First-principles data

Calculations on Mn<sub>4</sub>V<sub>2</sub>Sc<sub>3</sub>N<sub>3</sub> [#139] with r²SCAN yield a formation energy of -1.08 eV per atom.

With HSEsol, we obtain for Ca<sub>2</sub>CdInOHS<sub>4</sub> [#164] a formation energy of -1.47 eV per atom.

With r²SCAN, we obtain for ReWC [#186] a formation energy of 0.01 eV per atom.

With HSE, we obtain for Sn<sub>2</sub>Sr<sub>3</sub>O<sub>7</sub> [#63] a formation energy of -2.37 eV per atom.